With harmonic transition-state theory on optB88-vdW//rev-vdW-DF2, we obtain for the splitting of surface-bound HCHO into surface-bound CH₂ and O on the ruthenium (0001) surface already carrying 1.9 ethylcyclopentadienyl ligands per square nanometer (1.59 nm² cell) (remark: the same calculation in rev-vdW-DF2 missed its lab check on clean surfaces' barriers; any barrier to entering the layer is left out) a log10 of the reaction probability per collision from the gas (300 °C, if the layer doesn't block it) of -0.3.

With harmonic transition-state theory on r2SCAN+rVV10//rev-vdW-DF2, we obtain for the reaction C2H2* → CHC* + H* on Rh(111) precovered with 4.0 CH3C per nm² (1.01 nm² cell) (remark: the same calculation in rev-vdW-DF2 missed its lab check on clean surfaces' barriers; any barrier to entering the layer is left out; the slab's lower magnetic state isn't used) a log10 of the reaction probability per collision from the gas (300 °C, if the layer doesn't block it) of 0.0.

Calculations on N₂H₄* → 2 NH₂* on Cl-precovered Mo(110) (8.9 Cl/nm²) (1.12 nm² cell) with harmonic transition-state theory on RPBE//rev-vdW-DF2 (remark: the layer rearranges into a higher form than its reference, and a lower one may exist; any barrier to entering the layer is left out) yield a log10 of the reaction probability per collision from the gas (300 °C, if the layer doesn't block it) of -18.4.